First-principles data

Q: What does r2SCAN+rVV10 give for MoO2Cl2 adsorbed on a full inhibitor layer of aniline (bound by aniline → C6H6N* + ½ H2; 3.7 per nm²), less one molecule per cell, on bare Cu(110) surface (in-plane cell area 1.08 nm²)?
A: The shortest adsorbate–surface Mo–Cu distance (Mo of the adsorbate, Cu of the surface) is 2.69 Å, the shortest adsorbate–surface O–Cu distance (O of the adsorbate, Cu of the surface) is 1.90 Å, the shortest adsorbate–surface Cl–Cu distance (Cl of the adsorbate, Cu of the surface) is 2.23 Å, the precursor Mo height relative to the top of the undisturbed layer (highest heavy atom) is -3.2 Å and the net Bader charge of the adsorbed molecule is -1.06 e.